{"compound": "MoRu", "space_group": "Pmma, no. 51", "method": "HSEsol", "remark": "without LO-TO splitting", "top optical phonon [cm-1]": 211}
{"compound": "BaNbP2O8", "space_group": "C2/m", "method": "SevenNet-0 (machine-learned potential)", "energy of formation [eV/atom]": -2.58}
{"compound": "BiSbTe2Cl2", "space_group": "Pm, no. 6", "method": "DFT (LDA)", "calculated smallest direct gap [eV]": 1.102}
{"compound": "HfNbPd4", "space_group": "Pmmm, no. 47", "method": "DFT-r2SCAN", "volume [Å³/atom]": 16.4}
{"compound": "BaSrNi2Si2", "space_group": "P4mm, no. 99", "method": "DFT-PBEsol", "phonon-limited resistivity at 300 K [μΩ cm]": 32.6}
{"compound": "Ca2AuSi", "space_group": "Fm-3m, no. 225", "method": "DFT-PBEsol", "volume [Å³/atom]": 22.5}
{"compound": "La3NiAl5", "space_group": "P-62m", "method": "SevenNet-0 (machine-learned potential)", "elastic constant C44 [GPa]": 31.80, "Poisson's ratio (Hill average)": 0.331, "longitudinal speed of sound in a polycrystal [km/s]": 4.346, "transverse speed of sound in a polycrystal [km/s]": 2.184, "elastic Debye temperature [K]": 257.7}
{"compound": "NaBO2", "space_group": "I-42d, no. 122", "method": "PET-MAD-S 1.6 (machine-learned potential)", "remark": "without LO-TO splitting", "top optical phonon [cm-1]": 988}
{"compound": "WMo3S6Te2", "space_group": "P3m1, no. 156", "method": "rVV10", "volume [Å³/atom]": 20.4}
{"compound": "Hg6S5Se", "space_group": "R3m, no. 160", "method": "r2SCAN+D3(BJ)-ATM", "remark": "doubtful: it includes the strain energy of another functional's geometry", "energy of formation [eV/atom]": -0.26}
{"compound": "Ti2ZrAl6", "space_group": "P6/mmm, no. 191", "method": "PET-OMat-S (machine-learned potential)", "lowest optical phonon at the zone centre (negative if imaginary) [cm⁻¹]": 105.2}
{"compound": "ZnLa2", "space_group": "Cmcm, no. 63", "system": "keeping the MgLa2 lattice", "method": "DFT-PBEsol", "mean distance to the nearest neighbour [Å]": 3.213, "mean distance from the Zn site to its 12 nearest neighbours [Å]": 3.484}